crystal	space group	functional	result
Sc₂Ni₂Sn	Cmmm, no. 65	DFT-r2SCAN	L* value 75; CIE a* 4; CIELAB yellow-blue coordinate b* -3; chroma in the CIE L*a*b* colour space 5
Ti3InN	C2/m	DFT-r2SCAN	reflectance at 450 nm 49 %; reflectance at 550 nm 53 %; reflectance at 633 nm 54 %; reflectance at 650 nm 54 %
Li₂CuCl₄	C2/m, no. 12	DFT-HSE06	calculated minimum direct energy gap 3.07 eV
TaMnFe	Imma	DFT-r2SCAN	plasma frequency ω_p 3.36 eV; Fermi-surface rms average of v_F 3.43 ×10⁵ m/s; ρ_0λ product 15.7 ×10⁻¹⁶ Ω m²; minimum plasma energy ħω_p 3.09 eV; Drude plasma energy (maximum over directions) 3.63 eV; product of bulk resistivity and mean free path (ρ_0λ) along the optimal axis 13.6 ×10⁻¹⁶ Ω m²
Rb₃TlCl₆	P2₁/c, no. 14	r²SCAN+rVV10	bulk elastic modulus 19 GPa
V5WRh2	Amm2	DFT-r2SCAN	electronic DOS at the Fermi energy 0.93 per eV per atom
C16H18CuN4O12	P-1	r²SCAN+rVV10	elastic constant C11 60.7 GPa; elastic constant C12 16.7 GPa; elastic constant C13 49.1 GPa; elastic constant C22 23.0 GPa; elastic constant C23 13.9 GPa; elastic constant C33 72.2 GPa
MnCoSb	P4/nmm, no. 129	DFT-r2SCAN	average volume per atom 16.8 Å³/atom
Rb₂TeSe₄	C2/m, no. 12	GW (G₀W₀@r²SCAN)	calculated minimum direct energy gap 2.09 eV; Z_VBM 0.74; quasiparticle weight at the conduction band minimum 0.75; calculated band-gap energy (incl. SOC) 1.94 eV; calculated minimum direct band gap with spin-orbit coupling 2.08 eV
U₄Re₇Si₆	Im-3m, no. 229	DFT-r2SCAN	modulus of the U atomic spin moment with SO coupling 0.51 μB; net spin moment with SOC 1.84 μB per formula unit
Ti₈Nb₂Rh	C2/m, no. 12	DFT-r2SCAN	average volume per atom 16.9 Å³/atom
BaZn₂GaAl	I4mm, no. 107	DFT-r2SCAN	avg. Bader charge (Ba) 1.19 e; avg. Bader charge (Zn) -0.44 e; avg. Bader charge (Ga) -0.66 e; avg. Bader charge (Al) 0.35 e
Ba₂ZnGe₃	Fmmm, no. 69	DFT-r2SCAN	enthalpy of formation -0.60 eV per atom
MnSb₄O₆Cl₂	P2₁2₁2₁, no. 19	r²SCAN+U	valence-band effective DOS at 300 K 3.3e+20 per cm³; splitting between the top valence band and the next same-spin band 0.00 eV; ΔE to VB top of opposite spin 0.07 eV
Y₂Ni₉Ga	Cmmm, no. 65	DFT-r2SCAN	principal EFG component V_zz at the Y site 7.49 ×10²¹ V/m²; η of the EFG at Y 0.23; principal EFG component V_zz at the Ga site 8.18 ×10²¹ V/m²; η of the EFG at Ga 0.76; Ga quadrupolar coupling magnitude 33.8 MHz; Ga NQR frequency ν_NQR (highest line) 18.4 MHz
Li₄Pr₃Ge₄	Immm, no. 71	DFT-r2SCAN	plasma frequency ω_p 2.69 eV; Fermi-surface rms average of v_F 4.99 ×10⁵ m/s; ρ_0λ product 35.5 ×10⁻¹⁶ Ω m²; minimum plasma energy ħω_p 2.19 eV; Drude plasma energy (maximum over directions) 3.33 eV; product of bulk resistivity and mean free path (ρ_0λ) along the optimal axis 23.4 ×10⁻¹⁶ Ω m²